DFT results

With r2SCAN, we obtain for AlPt$_{9}$Nb$_{2}$ (No. 123) a plasma frequency ω$_{p}$ of 2.43 eV, a root-mean-square Fermi velocity of 2.29 ×10⁵ m/s, a product of electrical resistivity ρ and carrier mean free path λ of 21.4 ×10⁻¹⁶ Ω m², a smallest intraband plasma frequency of 1.70 eV, a max. plasma freq. of 2.72 eV and a resistivity × MFP along the best axis of 16.8 ×10⁻¹⁶ Ω m².
Calculations on Ni$_{5}$Ti (No. 65) with r2SCAN yield an elastic modulus c$_{44}$ of 127 GPa, an elastic modulus c$_{55}$ of 131 GPa and an elastic modulus c$_{66}$ of 130 GPa.
Calculations on Gd2CF2 (P-3m1) with HSE06 yield a calculated electronic band gap of 1.85 eV.
With r2SCAN+U, we obtain for LaMnO3 (C2/c) a magnetic moment of 0.80 μ_B/atom.
Calculations on PaCaNaO$_{4}$ (No. 74) with r2SCAN shifted to the HSE06 gap yield a direct-transition absorption onset at α = 1 × 10⁴ cm⁻¹ of 5.41 eV, a calculated absorption onset relative to the band gap of 0.16 eV, a direct-transition absorption onset at α = 10 × 10⁴ cm⁻¹ of 6.33 eV, an absorption coefficient at 589 nm from direct transitions of 0.00 per μm and an ideal solar cell efficiency η (thickness L = 0.5 μm, direct absorption) of 0.0 %.
With r2SCAN+rVV10, we obtain for MnAg$_{2}$GeTe$_{4}$ (No. 31) an abs(m$_{spin}$) on Mn (SOC) of 4.33 μ_B.
With r2SCAN, we obtain for β-sodium metaaluminate a rate of change of the band gap with pressure of 72.4 meV/GPa, a calculated derivative of the band gap with respect to ln V of -6.28 eV, a calculated direct band gap deformation potential ∂E$_{g}$,dir/∂ln V of -6.45 eV and a bulk modulus of 86.7 GPa.
With HSE06, we obtain for Rb2KIrF6 (Fm-3m) a calculated electronic band gap of 4.72 eV.
With r2SCAN, we obtain for ZnPd$_{2}$Sc (No. 139) a CIE L* of 75, a colour parameter a* of 3, a yellowness (b*) of 2 and a C* of 4.
With r2SCAN+U, we obtain for FeLi$_{4}$P$_{6}$O$_{18}$ (No. 1) an electron occupation of the 3d subshell per iron atom of 6.2, an occupied Fe 3d band center relative to the valence band maximum of -3.20 eV, an electron occupation of the 3p subshell per phosphorus atom of 1.1, an occupied P 3p band center relative to the valence band maximum of -7.43 eV, an electron occupation of the 2p subshell per oxygen atom of 5.0 and an occupied O 2p band center relative to the valence band maximum of -4.73 eV.
Calculations on K2Th(BO3)2 (R-3m) with r2SCAN yield an average Bader charge of K of 0.86 e, an average Bader charge of Th of 2.83 e, an average Bader charge of B of 2.41 e and an average Bader charge of O of -1.56 e.
With r2SCAN, we obtain for Ca2YbTaO6 (Pc) an Yb magnetic moment of 0.93 μ_B.
With r2SCAN, we obtain for InAu$_{2}$Y$_{3}$ (No. 123) (remark: metallic, and in good metals electrons carry most of the heat) a K/μ of 2.41, a P-wave velocity V$_{P}$ of 3.77 km/s, a shear sound velocity of 1.95 km/s, a Debye-averaged speed of sound of 2.18 km/s, a Debye temperature of 224 K and a minimum lattice thermal conductivity κ$_{min}$ of 0.51 W/m-K.
Calculations on PuKRb$_{2}$Br$_{6}$ (No. 14) with r2SCAN+U yield a shortest Pu–Br distance of 2.87 Å, a shortest K–Br distance of 3.21 Å and a shortest Rb–Br distance of 3.45 Å.
With r2SCAN, we obtain for Ni3Pt (Imm2) an optical reflectivity R at 450 nm of 64 %, an optical reflectivity R at 550 nm of 68 %, an optical reflectivity R at 633 nm of 70 % and an optical reflectivity R at 650 nm of 70 %.
Calculations on Ir$_{4}$NiLa$_{2}$Si$_{3}$ (No. 115) with r2SCAN yield an abs(m$_{spin}$) on Ni (SOC) of 0.45 μ_B.
Calculations on TlPdCl3 (Pm-3m) with r2SCAN yield an average Bader volume of Tl of 30.2 Å³, an average Bader volume of Pd of 14.9 Å³ and an average Bader volume of Cl of 25.2 Å³.
With r2SCAN, we obtain for AgMg$_{2}$Gd (No. 225) a wavelength of the reflectance dip of 510 nm and a reflectivity at the bottom of the spectral dip of 47 %.
With r2SCAN, we obtain for NbHf$_{2}$Sc$_{3}$N$_{6}$ (No. 12) a product of resistivity and electron mean free path along the least favourable axis of 14.8 ×10⁻¹⁶ Ω m².
Calculations on Hg$_{3}$Te$_{2}$Se (No. 44) with r2SCAN+rVV10 yield a partial DOS of Hg 5d states at E$_{F}$ per eV and Hg atom of 0.001, a partial DOS of Te 5s states at E$_{F}$ per eV and Te atom of 0.00, a partial DOS of Te 5p states at E$_{F}$ per eV and Te atom of 0.011 and a partial DOS of Se 4p states at E$_{F}$ per eV and Se atom of 0.007.
Calculations on IrLa$_{2}$B$_{10}$ (No. 55) with r2SCAN (remark: metallic, and in good metals electrons carry most of the heat) yield a K/μ of 1.28, a P-wave velocity V$_{P}$ of 7.67 km/s, a shear sound velocity of 4.75 km/s, a Debye-averaged speed of sound of 5.24 km/s, a Debye temperature of 703 K and a minimum lattice thermal conductivity κ$_{min}$ of 1.9 W/m-K.
Calculations on InTl$_{3}$Rb$_{2}$Br$_{6}$ (No. 12) with r2SCAN+rVV10 yield a m$_{e}$* of 0.45 mₑ.
Calculations on Zn$_{3}$Ru$_{4}$ (No. 139) with r2SCAN yield a nearest-neighbour spacing d(Ru–Ru) of 2.57 Å and a shortest Ru–Zn distance of 2.64 Å.
Measurements on CdTbCsTe3 (Cmcm) find a density of 5.883 g/cm³ (orthorhombic, calculated from X-ray cell). With r2SCAN+rVV10, we obtain for CdTbCsTe$_{3}$ (No. 63) a modulus of rigidity of 14.5 GPa, an E of 35.7 GPa, a Poisson ratio of 0.23, a mass density of 5.89 g/cm^3, a bulk modulus of 20.7 GPa and a Ranganathan–Ostoja-Starzewski anisotropy index of 0.97.